Computed values

r²SCAN on HSE06 geometries predicts that the F(O)-La(Hf) associate in monoclinic hafnium(IV) oxide (P21/c, no. 14) (charge +1, spin 1/2, on the O site with 3 Hf at a mean 2.08 Å, about C1 symmetry, nucleus: Hf with 7 O at 2.02 to 2.46 Å, 2.04 Å from the atom with the most spin) has a Voronoi atomic spin population ρ of -0.012 electrons. DD-PBE0 on HSE06 geometries gives a Mn(Ti) center in rutile titanium(IV) oxide (P42/mnm, no. 136) (charge +1, spin 2, about C1 symmetry, nucleus: Ti with 6 O at 1.91 to 2.07 Å, 2.92 Å from the atom with the most spin, mean of 2 alike) (remark: a lower, rearranged state exists) a Voronoi atomic spin population ρ of 0.001 electrons.